Calculated properties

Formula; System; Functional; Remark; non-dissociative adsorption energy (negative if bound) [eV]
OH-terminated amorphous HfO2 (6.7 OH nm⁻²); "tetrakis(dimethylamido)hafnium adsorbed on a full inhibitor layer of benzotriazole (bound by benzotriazole + OH* → C6H4N3* + H2O; 4.2 per nm²), 1.19 nm² cell"; HSE06-D3(BJ)//r²SCAN+rVV10; "not checked against measurements; one patch of a glass that a learned potential made"; -0.85
TiN(111), with a full layer of O in the places of the next N, and H on one O in three, carrying the product of O-H* + Ru(EtCp)(NC4H4) → O-Ru(EtCp)* + pyrrole; H2 adsorbed, 0.93 nm² cell; r²SCAN+rVV10; "not checked against measurements; the precursor's own reaction is doubtful"; -0.11
bare Ru(0001); "TiBr4 adsorbed on a full inhibitor layer of (dimethylamino)trimethylsilane (bound by SiMe3(NMe2) → SiC5H14N* + ½ H2; 1.9 per nm²), less one molecule per cell,, 1.57 nm² cell"; rev-vdW-DF2//r²SCAN+rVV10; not checked against measurements; -3.80
Cl-terminated α-cristobalite SiO2(101) (4.9 Cl/nm²); bis(cyclopentadienyl)ruthenium adsorbed, 1.63 nm² cell; r²SCAN+rVV10; not checked against measurements; -0.50
bare W(110); "trichloro(cyclopentadienyl)hafnium adsorbed on a full inhibitor layer of aniline (bound by aniline → C6H6N* + ½ H2; 2.7 per nm²), 1.48 nm² cell"; rev-vdW-DF2//r²SCAN+rVV10; not checked against measurements; -0.66